orthorhombic Cu₂GeTe₂Se(010) surface [Imm2]
functional: r2SCAN+rVV10
work function Φ: 4.88 eV

tetragonal Cu₃Zr₄(001) surface [I4/mmm]
functional: DFT (r2SCAN)
E_surf: 1.70 J m-2

hexagonal Sr₃SbBO₃ [P6₃/mmc]
functional: QSGW
computed E_g: 4.25 eV

LaNbN2 [Pnma], (112) surface
functional: DFT (r2SCAN)
work function Φ: 2.90 eV